When the first transition state in the aqueous cleavage of the Si-Br bond of Si(SiH3)3-Br (a cluster model of silicon after a halogen's etch) by HF (3 further explicit waters, etchant at 1 mol/L, associative path; at this point: Si-F forms and 2 H transfers) is calculated with ωB97M-V/SMD//B3LYP-D4, the Wiberg index of the scissile Si–Br bond to the leaving group is 0.71, the IAO atomic charge at the Si centre is 0.19 e, the IAO charge on the leaving Br is -0.42 e and the WBI(Si–F, forming) is 0.10.

When the intermediate in the aqueous cleavage of the Si-Br bond of SiH(SiH3)2-Br (a cluster model of silicon after a halogen's etch) by F⁻ (3 further explicit waters, etchant at 1 mol/L, associative path; at this point: adduct) is calculated with ωB97M-V/SMD//B3LYP-D4, the Wiberg index of the scissile Si–Br bond to the leaving group is 0.22, the IAO atomic charge at the Si centre is 0.63 e, the IAO charge on the leaving Br is -0.71 e and the new-bond Si–F Wiberg index is 0.49.

We ran ωB97M-V/SMD//B3LYP-D4 on the second transition state in the aqueous cleavage of the Si-Br bond of SiH3-Br by water (3 further explicit waters, in pure water, associative path; at this point: Si-Br breaks and H transfer) and found that its Wiberg index of the scissile Si–Br bond to the leaving group is 0.21, its IAO atomic charge at the Si centre is 0.96 e and its IAO charge on the leaving Br is -0.86 e.